First-principles data

Q: What does HSE06 on r2SCAN geometries give for a Zn atom (bonded to 4 O at 1.94 to 2.06 Å) (the lower in coupling of 2 such) in a-InGaZnO<sub>4</sub> at a low density of 5.24 g/cm³ (quenched sample no. 4, free of defects) (remark: such values missed their lab check; a learned potential made the glass)?
A: The nuclear quadrupole coupling constant C_Q of ⁶⁷Zn is 12.5 MHz.